Simulation summary

| crystal | case | theory | shortest Ir(adsorbate)–Ir(surface) bond length [Å] | nearest-neighbour C_ads–Ir_surf distance [Å] | longest intra-adsorbate C-C bond length [Å] | d_max(Ir-C) within the adsorbate [Å] |
|---|---|---|---|---|---|---|
| Ir(EtCp)(cod) adsorbed on Ir(211) | cod: 1,5-cyclooctadiene | rev-vdW-DF2 | 2.69 | 2.07 | 1.54 | 2.22 |